DFT results

B<sub>12</sub>Ge<sub>2</sub>C (space group Cm)
functional: GGA-PBEsol
calculated density: 3.382 g/cm3
mean nearest-neighbour distance: 1.705 angstrom
unit-cell parameter a: 8.717 angstrom
unit cell dimension b: 5.982 angstrom
lattice parameter c: 5.886 angstrom
lattice parameter β (conventional cell): 113.3 °

thortveitite-type magnesium pyroarsenate
functional: HSE06+D3(BJ)-ATM
theoretical widest band gap in the vicinity of the Fermi level: 5.083 eV
theoretical HOMO-LUMO gap: 5.083 eV